crystal, space group, system, theory, remark, isotropic ¹⁷⁷Hf hyperfine coupling a [MHz], axial ¹⁷⁷Hf hyperfine coupling b (A∥ = a + 2b) [MHz]
monoclinic HfO2, P21/c, "In on Hf's site next to Si on Hf's site, charge 0, spin 1/2, about C1 symmetry, nucleus: Hf with 7 O at 2.05 to 2.23 Å, 3.1 Å from the atom with the most spin", DD-PBE0 on HSE06 geometries, "a lower, rearranged state exists; the isotropic part lacks core polarization", -8.66, -0.42